compound & space group & case & method & theoretical band gap [eV] \\
\hline
Sn₂Ge₂SeSTe₂ & Pm & pressure: 2 GPa & HSE06 & 0.39 \\
CaMg₂BN₃ & I4/mmm & - & HSE06 & 1.41 \\